formula, case, theory, remark, result
gaseous Sn(iPr-fmd)2, "iPr-fmd: N,N'-diisopropylformamidinato", PBE0-D3(BJ), -, shortest Sn-N distance (centre to ligand) 2.188 Å; longest Sn-N distance (centre to ligand) 2.451 Å; intrinsic atomic orbital charge on the central Sn 0.70 e; Bader charge on the central Sn 1.24 e
gaseous Sn(NEtMe)3⁺, "singlet, cation of: tris(ethylmethylamido)tin", ωB97X-D3(BJ), the ion is at best metastable, shortest Sn-N distance (center to ligand) 1.940 Å; longest Sn-N distance (center to ligand) 1.947 Å; smallest N-Sn-N angle 113 degrees; largest N-Sn-N angle 133 degrees